Simulation summary

compound & space group & system & functional & remark & share of the ballistic conductance (layer 6 from the top) [%] \\
\hline
cubic Cu (copper) & Fm$\bar{3}$m, no. 225 & unsupported 1.07-nm-thick nanosheet with (100) faces, made, 6 layers of atoms, upper face decorated with ordered nitrogen adatoms (7.8 nm⁻²), J ∥ [011], T = 300 K, decomposed by projected weight in spheres around the atoms & DFT-r2SCAN & the adsorbed layer is unstable against desorbing as molecules & 16.9 \\